First-principles data

Task: estimate the r²SCAN result for ordered In₀.₅Ga₁.₅BAs₃ (Pm).
Answer: lattice constant a 6.699 Å, lattice parameter b 3.857 Å and cell parameter along the c axis 9.583 Å

Task: estimate the r²SCAN result for Cs1 Mg1 P1 (P4/nmm).
Answer: theoretical VBM–CBM gap 1.68 eV